First-principles data

According to HSE06+D3, Li2ZrCl6 [R-3] has a lowest Γ-point phonon frequency excluding acoustic modes (imaginary reported as negative) of 88.65 cm-1.
At the PET-OMAD-S (machine-learned potential) level, A15 Nb3Au shows a ΔEf of -0.14 eV per atom.
According to DFT (PBEsol), MgScIrPb [F-43m] has a C11 of 104.1 GPa, a C12 of 114.8 GPa and a C44 of 53.88 GPa.
At the DFT (LDA) level, ZrPtSe3Te [P3m1] shows a density of states within about 0.2 eV of the Fermi energy of 0.237 states/eV per atom.
According to DFT (r2SCAN), Sb2OSeS [P1] (remark: doubtful: the cells may differ in a second way, such as a distortion that only some of them made, so their differences needn't come from the stated change) has a volume per atom of 24.2 Å³ per atom.
At the HISS level, LaCoIrGe2 [I-4m2] shows a volume per atom of 17.6 Å³ per atom.
At the SevenNet-0 (machine-learned potential) level, MgHg2ZnSe4 [R3m] (+2.4% uniaxial strain along [0001], other dimensions held) shows a lowest Γ-point phonon frequency excluding acoustic modes (imaginary reported as negative) of 22.64 cm-1.
At the DFT (PBEsol) level, La4Ga4O4Se3S5 [Pm] (remark: doubtful) shows a hole effective mass mh* harmonically averaged over directions of 0.530 m_e.
At the rVV10 level, HfZrS3Te [P3m1] shows a calculated bandgap of 0.00 eV.
At the HISS level, Ti5Ni3 [P4/mmm] shows a volume per atom of 14.1 Å³ per atom.
At the DFT (PBEsol) level, HfZr2PbO8 [I-42m] shows an average electronic part of the relative permittivity of 6.078, a static refractive index n(0) averaged over directions of 2.465 and a birefringence (ne − no) of -0.164.
At the DFT (PBEsol) level, ZrCr2Mn [F-43m] (on the lattice of TiCr2Mn) (remark: without LO-TO splitting) shows a top zone-centre optical mode of 310 cm-1.
At the r2SCAN+D4 level, BaSrMgP2 [Cm] shows a hole effective mass mh* harmonically averaged over directions of 0.587 m_e and a frequency of the highest optical mode at Γ in the computed cell of 312.5 cm-1.
At the PET-OMat-S (machine-learned potential) level, VTaNbC3 [P-3m1] shows a Hill-averaged shear modulus GH of 179.7 GPa, an E_Hill of 447.0 GPa, a C11 of 522.7 GPa, a C12 of 170.3 GPa, a C13 of 185.0 GPa and a C33 of 487.1 GPa.
At the evGW@r2SCAN level, MgSnO3 [R32] shows a calculated bandgap of 5.11 eV. In experiments on MgSnO3 (phase not stated), the optical gap is 3.38 eV (film, direct allowed, spray-deposited from 1:1 Mg:Sn solution, annealed at 500 C, Tauc plot).
According to mBEEF, Zr2S [P-3m1] has a density of states within about 0.2 eV of the Fermi energy of 0.353 states/eV per atom and a mean magnitude of the group velocity on the Fermi surface of 3.998 10⁵ m/s.
According to PET-MAD-S 1.6 (machine-learned potential), TiAlTa2C4 [P2/m] has a volume per atom of 10.5 Å³ per atom.
According to DFT (PBEsol), Be3Hg2SSe4 [R3m] has a ΔEf of -0.47 eV per atom.
According to r2SCANh, AgAuInAlS2Se2 [C2] has a calculated bandgap of 1.76 eV.
According to DFT (r2SCAN), Ba2AlNbO6 [Fm-3m] (at 6 GPa) has a total (electronic + ionic) dielectric constant of 22.6.
At the DFT (r2SCAN) level, YGa2Ge2 [P-3m1] shows a density of states within about 0.2 eV of the Fermi energy of 0.272 states/eV per atom, an orientationally averaged unscreened plasma frequency of 4.863 eV, an in-plane Drude plasma frequency of 5.505 eV, an intraband plasma frequency ωp (E ∥ c) of 3.213 eV, an orientation-averaged ρλ product of 19.19 10⁻¹⁶ Ω m² and a ρ0λ within the basal plane of 15.50 10⁻¹⁶ Ω m².
At the PET-OMAD-S (machine-learned potential) level, Hg2Be2SSe3 [P3m1] shows a ΔEf of -0.43 eV per atom.
According to HISS+SOC, In5NP3As [Imm2] has a calculated bandgap of 0.88 eV.
According to hybrid DFT (HSE06), Pb4CdSTe4 [R-3m] (+0.8% biaxial strain in the (0001) plane) (remark: without LO-TO splitting) has a top zone-centre optical mode of 187 cm-1.
At the SOGGA11 level, ZrRh2Li [P4/mmm] shows a density of states within about 0.2 eV of the Fermi energy of 0.481 states/eV per atom and a mean magnitude of the group velocity on the Fermi surface of 4.806 10⁵ m/s.
According to hybrid DFT (HSE06), In2AsSb [R3m] has a volume per atom of 31.7 Å³ per atom.
According to DFT (PBEsol), WNbSi [Pmmn] has a lowest Γ-point phonon frequency excluding acoustic modes (imaginary reported as negative) of 117.9 cm-1, a λe-ph of 0.430 and an electron mean free path λ (300 K) of 4.788 nm.
According to DFT (r2SCAN), InAlGa3PAs4 [Cm] has an electron effective mass m* of 0.08 m_e.
According to hybrid DFT (HSE06), KPbSeI [R3m] has a calculated smallest direct gap of 3.027 eV.
According to hybrid DFT (HSE06), Fr4ZnSb2 [R-3m] has a calculated bandgap of 0.93 eV.
At the hybrid DFT (HSE06) level, MnNi2Pt9 [P-3m1] (remark: doubtful) shows a ΔEf of -0.37 eV per atom.
According to DFT (r2SCAN), Mo2Ru [Fd-3m] has a density of 10.49 g/cm³, a mean distance to the closest neighbouring atom of 2.686 Å, a lattice constant a of 7.184 Å and an avg. distance from Mo to its 6 NNs of 2.540 Å.